First-principles data

LDA run on monoclinic Br4CdV (space group C2/m, no. 12), spins parallel finished: V/N = 25.0 Å3/atom
PET-MAD-S 1.6 (machine-learned potential) run on cubic CdPo (space group F-43m, no. 216) (remark: without LO-TO splitting) finished: maximum zone-center phonon frequency (no LO-TO splitting) = 124 cm-1
HSE06 run on HgPbMn2Te4 (space group C2/m) finished: highest spin moment of any atom = 4.456 μ_B
MACE-MPA-0 (machine-learned potential) run on Ga8P4As3Sb (space group P3m1) finished: Hill-averaged shear modulus G_H = 35.42 GPa, Young's modulus (Voigt–Reuss–Hill average) = 90.94 GPa, elastic modulus C11 = 113.2 GPa, elastic modulus C12 = 47.58 GPa, elastic modulus C13 = 39.59 GPa, elastic modulus C33 = 153.8 GPa